DFT results

Formula & System & Theory & Remark & Magnitude of the surface stress fxy (x along the 5.04 Å cell edge) [N/m] \\
\hline
slab model of the tetragonal HfO2 (112) surface (P42/nmc, free-standing, 8 cation layers) & indexed with a = 3.6 Å, b = 3.6 Å, c = 5.2 Å, coverage of 1 H2O per 36 Å² on each surface & r2SCAN+rVV10 & not checked against measurements; it may have no barrier to the lower form; only metastable & 0.03 \\